compound, symmetry, case, theory, remark, result
B2 LiHg, -, -, PET-MAD-S 1.6 (machine-learned potential), -, longitudinal wave speed c_L in a polycrystal 2.346 km/s; polycrystalline shear wave velocity 1.152 km/s; θ_D^el 147.2 K
Zn4Sn2SiGeN8, P1, "-3% biaxial strain in the (001) plane, other dimensions held", PBE0@PBE, -, theoretical band-gap energy 3.4 eV
trigonal Ce2YLuO6, P3m1, -, PBEsol, -, ΔE_f -3.5 eV/atom
rhombohedral Au2PCl, R3m, -, PBEsol, -, theoretical band-gap energy 0.0 eV
tetragonal ScYN2, P4/mmm, -, r2SCAN, without LO-TO splitting, highest phonon wavenumber at q = 0 (without LO–TO splitting) 538 cm-1
rhombohedral Ba2LaTaO6, R-3, (0001) in-plane biaxial strain of +2%, PBEsol, -, strain energy per atom 8.845 meV/atom; mean in-plane stress σ_∥ (positive = tensile) 4.548 GPa
CuZnSi2O6, R3, -, SevenNet-l3i5 (machine-learned potential), -, ΔE_f -1.9 eV/atom
Na2LiSbO4, P-6m2, -0.5% biaxial strain in the (0001) plane, PBEsol, without LO-TO splitting, highest phonon wavenumber at q = 0 (without LO–TO splitting) 795 cm-1
trigonal GaAlSb2, P3m1, -, PET-OMat-S (machine-learned potential), -, V/N 30 Å³/atom
trigonal Ga2AlAsSb2, P3m1, (0001) in-plane biaxial strain of +1%, PBEsol, -, lattice parameter along the a axis 4.278 Å; lattice parameter c 10.29 Å; mass per unit volume 4.937 g/cc; average nearest-neighbor distance 2.565 Å; shortest bond length from Sb to its first coordination sphere 2.628 Å; maximum first-shell Sb–neighbour separation r_max 2.649 Å
Al2B3N4P, Imm2, -, PW91, doubtful: it includes the strain energy of another functional's geometry, ΔE_f -0.8 eV/atom
tetragonal Ga3AlP2As2, P-4m2, -, SevenNet-l3i5 (machine-learned potential), -, V/N 22 Å³/atom
NaCl-type tin monoarsenide, -, -, PBE, -, mean density of states in a window of roughly ±0.2 eV centred on E_F 0.312 states/eV per atom; mean Fermi velocity ⟨v_F⟩ 15.01 10⁵ m/s; intraband plasma frequency ω_p (isotropic average) 8.861 eV; directionally averaged resistivity–mean free path product 9.302 10⁻¹⁶ Ω m²
tetragonal YAlN2, P4/mmm, -, PW91, -, ΔE_f -1.1 eV/atom
trigonal MoVS2Te2, P3m1, "ε_[1-100] = +0.75%, uniaxial", PBE+D3(BJ), -, mean density of states in a window of roughly ±0.2 eV centred on E_F 0.295 states/eV per atom; spin polarization near the Fermi level -56.76 %; maximum atom-resolved spin moment 0.596 Bohr magnetons; strain energy per atom 0.547 meV/atom; applied uniaxial stress (σ > 0 for tension) 1.077 GPa
cubic MoW3, Fm-3m, (001) in-plane biaxial strain of -2%, PET-MAD-S 1.6 (machine-learned potential), -, strain energy per atom 18.30 meV/atom; mean in-plane stress σ_∥ (positive = tensile) -9.420 GPa
tetragonal NaCr2O4, I4_1/amd, with the lattice vectors of NaMo2O4, PBEsol, "doubtful: the average over energy may be far from the value at the Fermi level itself, and can even change the other way", mean density of states in a window of roughly ±0.4 eV centred on E_F 0.562 states/eV per atom
orthorhombic NaV2O5, Pmmn, -, r2SCAN, -, maximum atom-resolved spin moment 0.581 Bohr magnetons
Na3ClI2, P-3m1, +3% biaxial strain in the (0001) plane, PBE, -, min. optical phonon freq. at Γ (imag. as negative) 42.62 cm-1; direction-averaged optical dielectric constant 3.064
rhombohedral Zr4CN3, R-3m, (10-10) in-plane biaxial strain of +0.75%, PBE, -, mean density of states in a window of roughly ±0.2 eV centred on E_F 0.298 states/eV per atom
β-moly disilicide, P6_222, "+3.6% biaxial strain parallel to (0001), zero out-of-plane strain", PET-OMAD-S (machine-learned potential), -, min. optical phonon freq. at Γ (imag. as negative) 174.9 cm-1
FeB-type manganese monoboride, Pnma, (001) in-plane biaxial strain of +4.5%, PBEsol, doubtful, strain energy per atom 53.72 meV/atom
matlockite-type BaFCl, P4/nmm, -, r2SCAN, without LO-TO splitting, highest phonon wavenumber at q = 0 (without LO–TO splitting) 286 cm-1
tetragonal PbTi2SiO6, P4/mmm, -, PBE, -, mass per unit volume 5.904 g/cc; average nearest-neighbor distance 2.102 Å; lattice parameter along the a axis 3.918 Å; lattice parameter c 7.822 Å; ⟨d⟩ from the Si site to its 12 NNs 2.729 Å
rhombohedral Sr2LaRuO6, R-3, (11-20) in-plane biaxial strain of -3%, vdW-DF, doubtful: the gap is so narrow that the bands may be inverted, m_e* 0.80 m0
orthorhombic SrCdS2O8, Amm2, -, mBJ, doubtful, directional harmonic mean hole mass ⟨1/m_h*⟩⁻¹ 5.186 m0
tetragonal Si2GeSn, P-4m2, (001) in-plane biaxial strain of -2%, revPBE, without LO-TO splitting, highest phonon wavenumber at q = 0 (without LO–TO splitting) 378 cm-1
monoclinic TiSi2O6, C2, -, r2SCAN, -, theoretical E_g^dir 4.824 eV
tetragonal BaCuTeF, P4/nmm, -, PBEsol, -, V/N 22 Å³/atom
W2NbC3, P-3m1, -, PW91, -, theoretical band-gap energy 0.0 eV
orthorhombic Cs2LiSbBr6, Amm2, +2.25% shear deformation between [001] and [100], PET-MAD-S 1.6 (machine-learned potential), -, strain energy per atom 0.311 meV/atom; τ 0.157 GPa
tetragonal KLaTi2O6, P4/mmm, (001) in-plane biaxial strain of -2.4%, AM05, doubtful, directional harmonic mean hole mass ⟨1/m_h*⟩⁻¹ 1.121 m0